formula, space group, functional, remark, total magnetic moment per atom [μ_B/atom]
CuAsTe, "Pnma, no. 62", r2SCAN+rVV10, -, 0.00
K2PdBi, "Cmcm, no. 63", r2SCAN+rVV10, the magnetic order is undecided, 0.10
Zr2B2S, "R-3m, no. 166", DFT-PBEsol, -, 0.00
Rb2(NO3)Cl, "R3m, no. 160", DFT-PBEsol, -, 0.00
Mg6PdCu2, I4/mmm, DFT-r2SCAN, -, 0.00
CsLiRe2O8, "P-3m1, no. 164", DFT-r2SCAN, -, 0.00
BeSiP2, Pna21, DFT-r2SCAN, -, 0.00
NaLiS, "P63/mmc, no. 194", DFT-r2SCAN, -, 0.00
LiBrF2, C2/m, r2SCAN+rVV10, -, 0.00
Li2BaCd2Ge2, "R-3m, no. 166", r2SCAN+rVV10, -, 0.00
NiMnSc2O6, "R3, no. 146", r2SCAN+U, -, 0.10
La2CuTaN4, "P4/mmm, no. 123", DFT-r2SCAN, -, 0.00
Sc2RhH2, I4/mmm, r2SCAN+rVV10, -, 0.00
YZrNbN3, "R3m, no. 160", r2SCAN+rVV10, -, 0.00
Rb2PbF4, "Pnma, no. 62", DFT-r2SCAN, -, 0.00
Cs2LiYF6, "Fm-3m, no. 225", DFT-r2SCAN, -, 0.00
ZrTa2Tc3, P4/mmm, DFT-r2SCAN, -, 0.00
Ba2PtTiO6, Fm-3m, DFT-HSE06, -, 0.00
RbZr3C2O2, "P63/mmc, no. 194", DFT-PBEsol, -, 0.00
LaMgTl, "P-62m, no. 189", DFT-r2SCAN, -, 0.00
Pd2HgCd, I4/mmm, DFT-r2SCAN, -, 0.00
AuScO2, "R-3m, no. 166", DFT-r2SCAN, -, 0.00
TiTaRu2, "R-3m, no. 166", DFT-r2SCAN, -, 0.00
BaCaPt, Pnma, DFT (LDA), -, 0.00